Computed values

Formula & Space group & Method & Average volume per atom [Å^3/atom] \\
\hline
La4Ni3Ge & Pmm2 & r²SCAN & 23.6 \\